DFT results

- YSnGe (space group Cmcm), (111) slab: r2SCAN meta-GGA work function 3.9 eV
- AuSbTe (space group P3m1): r2SCAN meta-GGA density 9.63 g/cm³, energy above competing phases 56 meV/atom, cohesive energy 2.83 eV/atom, states at Fermi level 0.38 per eV per atom
- AcRhAsO (space group P4/nmm): r2SCAN meta-GGA (remark: the magnetic order is undecided) largest atomic moment 0.32 μB, magnetisation 0.06 T, size of the spin polarisation at Fermi level 27 %, lead of parallel spins over the best other order 0.0 meV per magnetic atom
- NaNbSeS (space group P-6m2): HSE06 hybrid DFT magnetic moment 0.0 μB per atom
- Na₂La₂Hg₃ (space group I4/mmm): r2SCAN+rVV10 shear modulus 14 GPa, Young's modulus 36 GPa
- C49 TiSi₂ (space group Cmcm): HSEsol magnetic moment 0.0 μB per atom
- ThCo2 (space group P6/mmm): r2SCAN+rVV10 formation energy -0.1 eV per atom
- ZnBe(CN₂)₂ (space group I2₁2₁2₁), (110) slab: r2SCAN meta-GGA ionization energy 6.7 eV